Simulation summary

## SiHCl<sub>3</sub>/amorphous InGaZnO<sub>4</sub> adsorption system with a bare substrate, coverage 0.86 per nm², reacted: split into SiHCl2 (on O and Zn) and Cl (on Ga), 1 Si-Cl bond opened
ωB97M-V//r²SCAN+rVV10 results
remark: not checked against measurements; one small patch, and a learned potential made the glass; other products may be lower
reactive chemisorption energy, gas-phase reference (negative = exothermic): -3.17 eV

## α-cristobalite SiO<sub>2</sub> (101) with silanol number α<sub>OH</sub> = 4.9 nm⁻² (single silanols), O atom (in C6H20HfN3O3Sn; bonded to H and Hf; one of 2 alike) of the adsorbed product of the step Hf-O-H* + Sn(NMe2)4 → Hf-O-Sn(NMe2)3* + HNMe2 (earlier: HfCl4 binds at O-H and loses Cl as HCl, then H2O replaces the grafted group's Cl with OH, releasing HCl (three times)), surface coverage 0.61 nm⁻²
r²SCAN on r²SCAN+rVV10 geometries results
remark: the product may have lower forms
ground-state Bader charge of O: -1.31 e
Bader charge on O in the core-hole state, including the charge of the hole: -0.78 e
Bader electrons gained by the adsorbate upon core-hole creation (overestimates the charge transfer): 0.13